Calculated properties

Calculations on PdTiF$_8$ [C2, No. 5] (species: F2) with r2SCAN yield a F$_2$ removal energy averaged over the entire F$_2$ content of 5.95 eV per molecule and a theoretical weight loss on complete F$_2$ release of 49.6 %.